SnCdGeO2Br2 (Cm) by r2SCAN+rVV10 => mean Sn–neighbor distance (3 nearest neighbors) 2.223 Å, mean Ge–neighbor distance (3 nearest neighbors) 2.057 Å
Rb2SnGeSbBi (Cm) by PBEsol => mean Sn–neighbor distance (3 nearest neighbors) 2.935 Å, mean Ge–neighbor distance (3 nearest neighbors) 2.794 Å